Co6NiTa2V2 in P3m1
functional: BEEF-vdW
volume: 13 Å3/atom